DFT results

1. Hf3Cu4 (110) surface in I4/mmm, #139: r2SCAN meta-GGA r2SCAN E_ads(H2O, molecular) -1.15 eV
2. monoclinic Nb6C5 in C2/m, (131) surface: r2SCAN meta-GGA r2SCAN E_ads(H2O, molecular) -0.67 eV
3. CoIn2 (011) surface in Fddd, #70: r2SCAN meta-GGA r2SCAN E_ads(H2O, molecular) -0.28 eV
4. HfTiN2 in P4/mmm, (001) surface: r2SCAN meta-GGA r2SCAN E_ads(H2O, molecular) -0.72 eV
5. V2Sb (100) surface in I4/mmm, #139: r2SCAN meta-GGA r2SCAN E_ads(H2O, molecular) -1.27 eV
6. B2 RhIn (210) surface: r2SCAN meta-GGA r2SCAN E_ads(H2O, molecular) -0.46 eV
7. Cu8Au (301) surface in I4/mmm, #139: r2SCAN meta-GGA r2SCAN E_ads(H2O, molecular) -0.38 eV
8. Zr5Co4Ni (001) surface in P4/mmm, #123: r2SCAN meta-GGA r2SCAN E_ads(H2O, molecular) -0.86 eV
9. SrBi3 (111) surface in Pm-3m, #221: r2SCAN meta-GGA r2SCAN E_ads(H2O, molecular) -0.69 eV
10. Zr3SnN in Pm-3m, (100) surface: r2SCAN meta-GGA r2SCAN E_ads(H2O, molecular) -0.73 eV
11. Pd7B3 (21-30) surface in P6_3mc, #186: r2SCAN meta-GGA r2SCAN E_ads(H2O, molecular) -0.55 eV
12. Er3Co2Ga9 (001) surface in Immm, #71: r2SCAN meta-GGA r2SCAN E_ads(H2O, molecular) -0.97 eV
13. V4GaC2 (130) surface in Cmcm, #63: r2SCAN meta-GGA r2SCAN E_ads(H2O, molecular) -0.85 eV
14. Y3Ni (010) surface in Pnma, #62: r2SCAN meta-GGA r2SCAN E_ads(H2O, molecular) -1.00 eV
15. Ir2Ge5 (100) surface in C2/c, #15: r2SCAN meta-GGA r2SCAN E_ads(H2O, molecular) -0.21 eV
16. Hf4TiN4 in I4/m, (001) surface: r2SCAN meta-GGA r2SCAN E_ads(H2O, molecular) -0.79 eV
17. TaNb8 (110) surface in I4/mmm, #139: r2SCAN meta-GGA r2SCAN E_ads(H2O, molecular) -0.67 eV
18. Ta8Sn (110) surface in I4/mmm, #139: r2SCAN meta-GGA r2SCAN E_ads(H2O, molecular) -0.71 eV
19. Sm2Cu2Tl (201) surface in P4/mbm, #127: r2SCAN meta-GGA r2SCAN E_ads(H2O, molecular) -0.90 eV
20. Ta3Al2N in P4132, (221) surface: r2SCAN meta-GGA r2SCAN E_ads(H2O, molecular) -1.31 eV
21. HfTi3N (10-1) surface in C2/m, #12: r2SCAN meta-GGA r2SCAN E_ads(H2O, molecular) -1.24 eV
22. Sc10In3Te3 (0001) surface in P-62m, #189: r2SCAN meta-GGA r2SCAN E_ads(H2O, molecular) -1.04 eV
23. Zr4TaAl3 in I4/mcm, (001) surface: r2SCAN meta-GGA r2SCAN E_ads(H2O, molecular) -1.15 eV
24. Ti4C3N in Pm-3m, (100) surface: r2SCAN meta-GGA r2SCAN E_ads(H2O, molecular) -0.58 eV